Formula  Symmetry  Functional  Average DOS within approximately ±0.2 eV of the Fermi level [states/eV per atom]
CrMn₃Ni₂ intermetallic  Amm2  DFT-LDA  1.315
SnPbGePAs  P1  optB86b-vdW  0.195